- amorphous HfO₂ with 6.7 OH per 100 Å² of surface, (dimethylamino)dimethyl(3,3,3-trifluoropropyl)silane adsorbed, 1.19 nm² supercell: transition-state theory on r2SCAN+rVV10 (remark: not checked against measurements; one patch of a glass that a learned potential made) Arrhenius activation energy of molecular desorption (250 °C) 1.23 eV, log10 of the prefactor of molecular desorption in s⁻¹ (250 °C) 20.2, log10 of the rate constant of molecular desorption in s⁻¹ (150 °C) 5.5, log10 of the rate constant of molecular desorption in s⁻¹ (250 °C) 8.3, log10 of the rate constant of molecular desorption in s⁻¹ (350 °C) 10.2, log10 of the rate constant of molecular desorption in s⁻¹ (450 °C) 11.5
- Ru(0001) with a (2×2) overlayer of 0.25 ML O in hcp hollow sites, reaction MoO2Cl2 → MoO2Cl* + Cl* at a full inhibitor layer of butanethiol (bound by BuSH → C4H9S* + ½ H2; 5.7 per nm²), 1.76 nm² supercell: r2SCAN+rVV10 (remark: not checked against measurements; from a constrained structure, not a true saddle; the inhibitors move aside, over an unknown barrier; the top may be a constrained point on the way into the layer) transition-state energy (relative to the separated reactants) 0.98 eV
- unpassivated a-Al₂O₃ slab without adsorbates, reaction Ru(tmm)(CO)3 → Ru(tmm)(CO)2* + CO (Ru(tmm)(CO)3 = tricarbonyl(trimethylenemethane)ruthenium) at a full inhibitor layer of aniline (bound by aniline → C6H6N* + H*; 2.7 per nm²), less one molecule per cell,, 10 Pa gas pressure, 1.11 nm² cell: transition-state theory on optB88-vdW//r2SCAN+rVV10 (remark: not checked against measurements; an unconfirmed saddle; one patch of a glass that a learned potential made; with estimated vibrations) Arrhenius activation energy of the reaction from the adsorbed state (250 °C) 1.98 eV, log10 of the rate constant of the reaction from the adsorbed state in s⁻¹ (250 °C) -4.9, log10 of the reverse rate constant in s⁻¹ (250 °C) 12.3, log10 of the reaction probability per collision (250 °C) -12.1
- Co(0001) (clean surface), reaction Ru(tmm)(CO)3 → C7H5O3Ru* + H* (by C-H scission; Ru(tmm)(CO)3 = tricarbonyl(trimethylenemethane)ruthenium) at a full inhibitor layer of ethanol (bound by EtOH → C2H5O* + ½ H2; 5.4 per nm²), less one molecule per cell,, 10 Pa gas pressure, 1.47 nm² cell: transition-state theory on rev-vdW-DF2//r2SCAN+rVV10 (remark: not checked against measurements; from a constrained structure, not a true saddle; the inhibitors move aside, over an unknown barrier; the reference layer relaxed to a lower form; the top may be a constrained point on the way into the layer; with estimated vibrations) log10 of the rate constant of the reaction from the adsorbed state in s⁻¹ (250 °C) 4.2, log10 of the reverse rate constant in s⁻¹ (250 °C) 10.0, log10 of the reaction probability per collision (250 °C) -10.5
- W(110) (clean surface), reaction WOCl4 → WOCl4* (between the inhibitors) at a full inhibitor layer of butanethiol (bound by BuSH → C4H9S* + ½ H2; 6.1 per nm²), less one molecule per cell,, 1.48 nm² supercell: r2SCAN+rVV10 (remark: not checked against measurements; a lower path may exist; its electronic state is in doubt; the adsorbed precursor is ionized, so this holds only at about one per cell; the inhibitors move aside, over an unknown barrier; the reference layer relaxed to a lower form; the top may be a constrained point on the way into the layer) activation barrier (from the adsorbed state) 0.35 eV
- Cu(111) (clean surface), RuO4 adsorbed on a full inhibitor layer of isopropanol (bound by iPrOH → C3H7O* + ½ H2; 3.4 per nm²), less one molecule per cell,, 1.48 nm² supercell: r2SCAN+rVV10 (remark: the inhibitors move aside, over an unknown barrier) shortest distance from the molecule's O to the surface's Cu 1.95 Å, height of the precursor's Ru above the undisturbed layer's top heavy atom -0.8 Å, net Bader charge of the adsorbed molecule -2.07 e
- Si₀.₅Ge₀.₅(100)-(2×1) with the dangling bond of each dimer atom saturated by one Cl, reaction Cl* + PH2(tBu) → PH(tBu)* + HCl (PH2(tBu) = (tert-butyl)phosphine), 1.22 nm² supercell: rev-vdW-DF2//r2SCAN+rVV10 (remark: r2SCAN+rVV10 missed its lab check on barriers; one random arrangement of the alloy) transition-state energy (relative to the separated reactants) 0.42 eV, largest barrier from a minimum on the path itself 0.79 eV
- amorphous WO₃ surface bearing 4.1 OH groups per square nanometer, a model of the native oxide on W metal, reaction Mo(MeCp)(CO)2(NO) → Mo(MeCp)(CO)(NO)* + CO (Mo(MeCp)(CO)2(NO) = dicarbonyl(methylcyclopentadienyl)(nitrosyl)molybdenum), 10 Pa gas pressure, 1.46 nm² cell: transition-state theory on HSE06-D3(BJ)//r2SCAN+rVV10 (remark: r2SCAN+rVV10 missed its lab check on sticking probabilities; a lower path may exist; its electronic state is in doubt; one patch of a glass that a learned potential made; with estimated vibrations) log10 of the rate constant of the reaction from the adsorbed state in s⁻¹ (250 °C) -0.1